Computed values

Q: What does revPBE give for BaCuSnO4 [I4mm] (remark: doubtful)?
A: The near-Fermi-level density of states (DOS, window half-width ≈ 0.2 eV) is 0.200 states/eV per atom.